Computed values

r²SCAN+D3(BJ)-ATM run on SnCuCa in P4/nmm finished: D(E) averaged from about 0.2 eV below to about 0.2 eV above EF = 0.457 states/eV per atom
HISS run on Rh5NbZr6 in Immm, (001) surface, film 20.6 angstroms in thickness finished: D(E) averaged from about 0.2 eV below to about 0.2 eV above EF = 0.488 states/eV per atom